formula & symmetry & method & incompressibility [GPa] \\
\hline
NaZn4As3 & R3m & r2SCAN & 50 \\